Computed values

thermal ALD of Mo2N on Mo/N-terminated β-Mo2N(001) from Mo(CO)6, then N2H4 (doses: 10 Pa for 2 s then 100 Pa for 10 s, with 5 s purges) was studied in a mean-field microkinetic model on r2SCAN+rVV10//rev-vdW-DF2 (worse than guessing on published processes) (remark: this model missed its lab check; the model lacks some of a nitride's states, so a lack of growth may be false; growth from the precursor alone may be false; the model has no sink for the precursor's carbon, so any that stays limits growth; saturation is unsure, as dense layers rebuild the surface; unlimited, CVD-like growth from an endless supply of gas, off the film's composition, with solid C favoured; the amount may depend on the film's assumed reach), where its net growth per cycle of molybdenum at a deposition temperature of 300 °C equals 35 atoms/nm², its net growth per cycle of nitrogen at a deposition temperature of 300 °C equals 35 atoms/nm², its net growth per cycle of molybdenum at a deposition temperature of 400 °C equals 5200 atoms/nm² and its net growth per cycle of nitrogen at a deposition temperature of 400 °C equals 5200 atoms/nm². The solute Sn on the (110) surface of W (Im-3m, no. 229) (unreconstructed vicinal (5 4 -1) surface, steps along [1-11], terrace width 11.6 Å, one Sn per 8.2 Å of step length, Sn adatom at a terrace site) was studied in DFT-PBEsol, where its height relative to the unrelaxed terrace equals 2.13 Å and its shortest tin-tungsten distance equals 2.74 Å. Within r2SCAN+rVV10, a (001)-oriented freestanding β-Ga2O3 (C2/m) film 3 cation layers thick (Miller indices referred to a 12.2 × 3.0 × 5.8 Å cell, clean surface) (remark: not checked against measurements; it may have no barrier to the lower form; only metastable) is found to have a relative energy (vs. this slab's lowest-energy structure found) of 76 meV per cation and a magnitude of the vacuum-level step across the film of 0.39 eV. Within optB88-vdW//rev-vdW-DF2, loss of a C atom from CH3C(O)2CHC(C)O* to the Rh(100) surface, leaving CH3C(O)2CHCO* + C* (remark: not checked against measurements) is found to have a reaction energy for separately adsorbed reactants and products of -1.00 eV. Within r2SCAN ΔSCF on r2SCAN+rVV10 geometries, a surface O atom (bonded to H and In, and to Ga of the adsorbate; 0.8 Å above the adsorbate-free surface's top heavy atom) beside the adsorbed product of the step O-H* + GaEt3 → O-GaEt2* + C2H6 on hydroxylated bixbyite In2O3(111) surface with 3.4 bridging OH groups per nm² (adsorbate coverage of 0.56 per nm²) (remark: its lab check passed, but had no case like this; the product may have lower forms) is found to have an O 1s BE (vs. E_vac of the adsorbate-free surface, one-point calibration to experiment) of 535.79 eV, an O 1s BE shift from the substrate signal of 1.92 eV, an initial-state part of BE(O 1s) − BE(substrate O 1s) of 0.59 eV and an O 1s core-level shift from the substrate line (final-state part only) of 1.33 eV. An interstitial N atom neighboring a Lu vacancy in Al2Lu (Fd-3m, no. 227) was studied in DFT-PBEsol (remark: not checked against measurements), where its ΔEf relative to the most stable N site (Al-rich limit set by E_f = 0 for a native defect) equals 1.14 eV, its ΔEf relative to the most stable N site (Lu-rich limit set by E_f = 0 for a native defect) equals 3.18 eV and its formation energy relative to the most stable N site, at the midpoint of the chemical potential range equals 2.16 eV. A free-standing 1.14 nm thick (001) film of TaP (I41md, no. 109) (8-atomic-layer slab, asymmetric termination, ordered N adsorption on the Ta-terminated top side at a coverage of 9 × 10¹⁴ atoms/cm²) was studied in PBEsol + non-self-consistent spin-orbit coupling on rescaled r2SCAN geometries, where its DOS at EF per conductor atom equals 0.402 states/(eV atom). One impact of a neutral 50 eV Ar atom on Si(111) bearing one H on each top Si atom, 5.2 per nm² of these then exchanged for Cl (incident at 90° to the surface plane, undeflected path 1.16 Å from Cl and 1.16 Å from Si, respectively 2.0 Å above and 0.1 Å below the highest host atom, depth positive below that atom, target temperature 0 K) was studied in r2SCAN molecular dynamics (remark: one trajectory, not a mean), where its instantaneous slab kinetic energy (t = 23.3 fs) equals 10.23 eV, its instantaneous slab kinetic energy (t = 28.7 fs) equals 14.24 eV, its instantaneous slab kinetic energy (t = 77.5 fs) equals 20.45 eV, its instantaneous slab kinetic energy (t = 195.4 fs) equals 12.02 eV, its instantaneous slab kinetic energy (t = 332.3 fs) equals 11.50 eV and its instantaneous slab kinetic energy (t = 443.6 fs) equals 9.97 eV. Within harmonic transition-state theory on r2SCAN+rVV10//rev-vdW-DF2, the splitting of surface-bound AlCl3 into surface-bound AlCl2 and Cl on the Al/Ni-terminated (110) face of NiAl already carrying 3.2 PF3 adsorbates per square nanometer (surface cell area 0.94 nm²) (remark: the same calculation in rev-vdW-DF2 missed its lab check on clean surfaces' barriers; may be too fast, as any rise to the separated fragments isn't counted) is found to have a decadic logarithm of the forward rate coefficient in s⁻¹ at 200 °C of 9.8, a decadic logarithm of the forward rate coefficient in s⁻¹ at 300 °C of 10.4, a decadic logarithm of the forward rate coefficient in s⁻¹ at 400 °C of 10.8 and a log10 of the unblocked reaction probability per gas-surface encounter at 300 °C (no blocking by the layer) of 0.0. Interstitial C next to interstitial F in 4H-SiC (P63mc) (in its lowest form at each charge) was studied in DFT-HSE06 (remark: the spin is unsure; not checked against measurements), where its minimum principal component of the elastic dipole tensor, charge state -1, Fermi level at the valence band maximum (positive for expansion) equals 17.2 eV, its P2 (principal elastic dipole components ordered P1 ≤ P2 ≤ P3, positive = expansive), q = -1, EF = E_VBM equals 24.2 eV and its largest principal value of the elastic dipole tensor in charge state -1 with the Fermi level at the VBM (positive for lattice expansion) equals 33.9 eV. An O atom (neighbours Ga at 1.85 Å (which has 4 O), Ga at 1.99 Å (6 O), In at 2.07 Å (6 O)) in amorphous In-Ga-Zn oxide (In:Ga:Zn = 2:2:1) (defect-free, quenched sample 7, rearranged to a lower form, 1 eV broadening, energy scale calibrated to ZnO's measured peak) was studied in r2SCAN with a full core hole (remark: such values missed their lab check; a learned potential made the glass), where its oxygen K-edge XAS onset (0.25 Mb cross-section threshold) equals 531.87 eV, its O K-edge XAS centroid (528–548 eV) equals 538.67 eV, its E_peak (O K-edge XAS, peak 1 of 4) equals 534.3 eV, its O K-edge NEXAFS peak energy (2nd peak out of 4) equals 538.0 eV, its E_peak (O K-edge absorption, peak 3 of 4) equals 541.7 eV and its O K-edge XAS peak position (4th of 4 peaks) equals 545.7 eV. Within PBE0-D3(BJ)//ωB97X-D3(BJ), the gas-phase ligand exchange Al(CH3CH(CH3)O)(CH3)2 + GeH4 → AlH(CH3)2 + GeH3OCH(CH3)2 (remark: not checked against measurements; the saddle lies below the separated products) is found to have an activation enthalpy at 298 K relative to the separated reactants on the singlet surface of 35.6 kJ mol⁻¹. Within rev-vdW-DF2//PBE0-D3(BJ), the gas-phase reaction CF2C(OH)CHC(CF3)OH → CF3C(O)CHC(CF2)OH + H (remark: not checked against measurements) is found to have a ΔrH(298 K) of 272.6 kJ mol⁻¹. Within HSE06 on r2SCAN geometries, an O atom (bonded to 2 Ga and 1 Zn; 2.67 Å from the defect) at an O vacancy (charge 0; the missing O was bonded to 1 In, 1 Ga and 1 Zn; nearest metals Ga at 1.6 Å, In at 1.6 Å, Zn at 2.0 Å, In at 3.3 Å and Zn at 3.4 Å) in amorphous mixed oxide of indium, gallium and zinc in the atomic proportions 2:1:2 (remark: such values missed their lab check; a learned potential made the glass) is found to have a ¹⁷O quadrupole coupling constant (C_Q) of 4.60 MHz. The etch step *AuF + *F → AuF2(g) (the Au is an adatom, and takes F from the terrace) on Au(111) with a terrace F density of 0.9 per nm² (1.16 nm² surface cell) was studied in transition-state theory on rev-vdW-DF2//r2SCAN+rVV10 (remark: not checked against measurements; the products lie above the transition state), where its base-10 logarithm of the rate constant over the barrier, in s⁻¹, at 25 °C equals 8.3, its base-10 logarithm of the rate constant over the barrier, in s⁻¹, at 250 °C equals 10.2 and its base-10 logarithm of the rate constant over the barrier, in s⁻¹, at 600 °C equals 11.1. An O atom (bonded to 3 In and 1 Ga at 1.89 to 2.62 Å) in amorphous mixed oxide of indium, gallium and zinc in the atomic proportions 2:1:1 (quenched structure 8, no defects) was studied in LAK on r2SCAN geometries (remark: such values missed their lab check; a learned potential made the glass; the sign means little, as η is near 1), where its ¹⁷O quadrupole coupling constant (C_Q) equals -3.72 MHz.